Calculated properties

Q: What does DFT-r2SCAN give for ordered Cd0.5Hg0.5S in No. 160?
A: The unit cell dimension a is 4.178 angstrom and the lattice parameter c is 20.40 angstrom.

Experiment gives ZrC (Fm-3m) a formation enthalpy of -48.5 kcal/mol (298 K).
Task: estimate the RPBE result for rock-salt ZrC in Fm-3m (remark: doubtful: it includes the strain energy of another functional's geometry).
Answer: ΔHf -0.9 eV atom⁻¹

Q: What does DFT-PBEsol give for MnP (001) in No. 62 (11.6 Å thick)?
A: The average nearest-neighbour interatomic distance is 2.254 angstrom, the height difference between the highest and lowest nuclei in the film is 10.87 angstrom and the minimum interatomic distance is 2.236 angstrom.

Task: estimate the DFT-PBEsol result for Zr2Ti2NbN5 in No. 71.
Answer: unit cell dimension a 3.099 angstrom, lattice parameter b 4.406 angstrom, lattice parameter c 15.51 angstrom, calculated density 6.918 g/cc, average nearest-neighbour interatomic distance 2.168 angstrom and minimum interatomic distance 2.147 angstrom

Task: estimate the DFT-PBE result for neutral antisite As on the P sublattice (next to 2 Al and 2 In) in In5AlP2As4 in No. 6 (24-atom supercell, referenced to the pure elements) (remark: doubtful).
Answer: ΔEf 0.0 eV

Task: estimate the DFT-PBE result for the (100) surface of LaSi2TaO8 in I-4m2 (3.4 Å film).
Answer: VBM depth below vacuum 6.7 eV

Task: estimate the PBE+D3 result for Al substituting for Ge in GeSiN2O in Cc (25% Al).
Answer: calculated largest Eg near the Fermi energy 3.903 eV and calculated E_gap (HOMO-LUMO) 0.000 eV

Task: estimate the LAK result for YCo2Ge2 in No. 139.
Answer: D(E) averaged from about 0.4 eV below to about 0.4 eV above EF 0.472 states/eV per atom